Calculated properties

RPBE-D3//r2SCAN+rVV10 run on SiH3(NMe2) adsorbed on bare monoclinic WO3(001), coverage 0.92 per nm², reacted: its Si on 1 O, rearranged, and in the adsorbate 1 Si-H bond opened and 1 N-H bond formed (remark: not checked against measurements; electrons probably enter the slab's conduction band, so it's sensitive to the cell and method; other products may be lower) finished: reactive adsorption energy from the gas (negative if exothermic) = -2.52 eV
HSE06-D3//r2SCAN+rVV10 run on XeF2 adsorbed on bare rutile TiO2(110), coverage 0.87 per nm², reacted: split into Xe (on Ti) and 2 × F (on Ti), 2 Xe-F bonds opened (remark: not checked against measurements; depends on the slab's thickness; other products may be lower) finished: reactive adsorption energy from the gas (negative if exothermic) = -0.46 eV
rev-vdW-DF2//r2SCAN+rVV10 run on Ta(NMe2)5 adsorbed on bare monoclinic HfO2(001), coverage 0.95 per nm², reacted: split into TaC8H24N4 (on Hf and O) and C2H6N (on Hf), 1 Ta-N bond opened (remark: not checked against measurements; the clean slab may have lower forms; other products may be lower) finished: reactive adsorption energy from the gas (negative if exothermic) = -2.36 eV
rev-vdW-DF2//r2SCAN+rVV10 run on acetylacetone (enol) adsorbed on bare β-Si3N4(10-10), coverage 0.76 per nm², reacted: split into C5H7O2 (on Si) and H (on N), 1 O-H bond opened (remark: not checked against measurements; other products may be lower) finished: reactive adsorption energy from the gas (negative if exothermic) = -5.45 eV